First-principles data

Formula	Symmetry	Case	Functional	Remark	Result
carbon dangling bond back-bonded to three silicon atoms near the interface of SiO2 with the (1-100) face of 4H-SiC	-	0.4 Å into the 4H-SiC from interface 1, Fermi level at the VBM of 4H-SiC, against H2 molecules	HISS	one site in one model; not checked against measurements	formation energy of the charge state +1 defect from the hydrogen-passivated site 2.53 eV; formation energy of the charge state 0 defect from the hydrogen-passivated site 2.27 eV; formation energy of the charge state -1 defect from the hydrogen-passivated site 4.51 eV
hydrolytic Si–N bond scission by H3O⁺ in aqueous acid for silicon oxynitride modeled as the Si(OSiH3)(NH2)2-NHSiH3 cluster	-	3 further explicit waters, etchant at 1 mol/L, associative path	B3LYP-D4/C-PCM	this method missed its lab check; probably overstates the barrier, as another protonated group would leave first; ωB97M-V's Si-N barriers are far below those from measured etch rates	G(top) − G(bottom) at 25 °C for the two points that set the ωB97M-V barrier 57.8 kJ mol⁻¹
Σ37 (743)[-111] symmetric tilt grain boundary in CsCl-type RuAl	-	-	LAK + Landauer transport	the same calculation in r2SCAN missed its lab check on pure metals' clean boundaries; may depend on the cell's size	specific resistance 0.815 fΩ m²; average probability of electron reflection 52.7 %; Landauer–Büttiker conductance per unit area 0.6463 ×10¹⁵ S/m²
cubic ScAl3	Pm-3m, no. 221	Sc on Al's site paired with one Al vacancy	RPBE	not checked against measurements	association energy (positive if bound) for Al vacancy and Sc on Al's site 0.03 eV
trigonal Ta2N	P-3m1, no. 164	randomly placed Cl atoms on N sites, 3.0 per 100 lattice sites, or 9% of the N sites	DFT-PBEsol	many defects may have changed form on relaxing	smallest nearest-neighbour separation between chlorine atoms 2.66 Å; smallest separation between any chlorine atom and its nearest nitrogen neighbour 2.88 Å; smallest separation between any chlorine atom and its nearest tantalum neighbour 2.35 Å; smallest nearest-neighbour separation between nitrogen atoms 2.89 Å; smallest separation between any nitrogen atom and its nearest tantalum neighbour 2.11 Å; smallest nearest-neighbour separation between tantalum atoms 2.57 Å
bare Mo(110)	-	reaction C5H5* + H* → CpH (ligand's removal by adsorbed hydrogen; following CpH → C5H5* + H*), 1.12 nm² cell	transition-state theory on r²SCAN+rVV10	not checked against measurements; the products lie above the transition state	log10 of k in 1/s for the activated step at a temperature of 100 °C 0.0; log10 of k in 1/s for the activated step at a temperature of 200 °C 2.8; log10 of k in 1/s for the activated step at a temperature of 300 °C 4.7; log10 of k in 1/s for the activated step at a temperature of 400 °C 6.0
amorphous InGaZnO4	-	O atom (neighbours Ga at 1.86 Å (which has 4 O), In at 2.09 Å (5 O), In at 2.14 Å (6 O)), defect-free, quenched sample 8, 1 eV broadening, energy scale calibrated to ZnO's measured peak	r²SCAN with half a core hole	such values missed their lab check; a learned potential made the glass	O K-edge absorption onset at a cross section of 0.25 Mb 531.46 eV; absorption-weighted mean photon energy ⟨E⟩ at the O K edge from 528 to 548 eV 538.92 eV; E_peak (O K-edge XAS, peak 1 of 3) 533.3 eV; E_peak (O K-edge XAS, 2nd of 3 peaks) 538.5 eV; O K-edge XAS peak energy E_peak (3rd of 3) 540.8 eV
NH* on Co/Si-terminated CoSi2(110)	-	-	rev-vdW-DF2	this method missed its lab check	formation energy relative to NH3(g) and H2(g) -0.67 eV
polar orthorhombic (Pca21) Hf0.5Zr0.5O2 with Gd on 6.25% of the cation sites and compensating vacancies on 1.56% of the O sites	-	stress-free, one quasi-random Hf15Zr15Gd2O63 cell, single domain, axis 1 the long one and 3 along the polarization as counted from fluorite	DFT (r2SCAN)	not checked against measurements	stiffness matrix element C44 85 GPa; stiffness matrix element C55 76 GPa; stiffness matrix element C66 112 GPa
bare Pt(111)	-	reaction Hf(NMe2)4 → C8H23HfN4* + H* (by C-H scission; Hf(NMe2)4 = tetrakis(dimethylamido)hafnium) at a full inhibitor layer of trimethoxy(propyl)silane (bound by Si(nPr)(OMe)3 → SiC6H15O3* + ½ H2; 1.8 per nm²), 1.67 nm² cell	r²SCAN+rVV10	-	interatomic distance between the reacting carbon and hydrogen atoms at the transition state 1.33 Å; interatomic distance between the reacting hydrogen and platinum atoms at the transition state 1.88 Å; interatomic distance between the reacting carbon and platinum atoms at the transition state 3.18 Å
the gas-phase dissociative electron attachment e⁻ + ZnCl(hmds) → ZnCl⁻ + hmds	-	hmds: bis(trimethylsilyl)amido	B2GP-PLYP-D3(BJ)//ωB97X-D3(BJ)	not checked against measurements	0 K thermochemical threshold energy 1.95 eV
amorphous 5:1:3 indium-gallium-zinc oxide	-	In atom (bonded to 6 O; to 5 O without the defect; 2.45 Å from the defect) at interstitial H (charge -1; as a hydroxyl; nearest metals Ga at 2.4 Å, In at 2.4 Å, In at 2.7 Å, Ga at 2.9 Å and In at 2.9 Å)	DFT (r2SCAN)	such values missed their lab check, which had only other elements; a learned potential made the glass; the structure isn't a minimum in HSE06; metals trap two of the electrons, and in HSE06 such forms are almost never as stable as charge +1; includes a lasting rearrangement of the glass	nuclear quadrupole interaction constant C_Q(¹¹⁵In) -129 MHz; asymmetry parameter of the nuclear quadrupole interaction 0.74